{"formula": "tetragonal Fe1 In1 Rh4 Zn2", "sg": "P4/mmm, #123", "xc": "r2SCAN", "plasma frequency ω_p [eV]": 4.78, "rms band velocity at the Fermi level [×10⁵ m/s]": 5.89, "ρ_0 × λ [×10⁻¹⁶ Ω m²]": 14.3, "minimum plasma energy ħω_p [eV]": 4.49, "largest principal plasma frequency [eV]": 4.92, "resistivity–mean free path product along the best axis [×10⁻¹⁶ Ω m²]": 13.8}
{"formula": "triclinic C12H28N6NiO6", "sg": "P-1, #2", "xc": "r2SCAN+rVV10", "B/G": 2.06, "v_l [km/s]": 4.09, "shear wave velocity [km/s]": 2.22, "Debye-averaged speed of sound [km/s]": 2.48, "θ_Debye [K]": 373, "lower limit of lattice thermal conductivity [W m⁻¹ K⁻¹]": 1.2}
{"formula": "trigonal Bi2 O6 Zn1", "sg": "P-31m, #162", "xc": "r2SCAN", "size of the Zn NMR quadrupolar coupling C_Q [MHz]": 2.35, "highest ν_NQR(Zn) [MHz]": 0.705, "principal component of the electric field gradient at the oxygen site [×10²¹ V/m²]": -13.4, "EFG asymmetry parameter η at the O site": 0.20, "size of the O NMR quadrupolar coupling C_Q [MHz]": 8.31, "highest ν_NQR(O) [MHz]": 2.47}
{"formula": "Tb3ONSe2", "sg": "C2/m", "xc": "HSE06", "remark": "4f levels left out", "calculated smallest direct gap [eV]": 2.93}